Simulation summary

| Formula | Symmetry | Theory | Incompressibility [GPa] |
|---|---|---|---|
| C2 Sc3 | No. 167 | DFT (PBEsol) | 133 |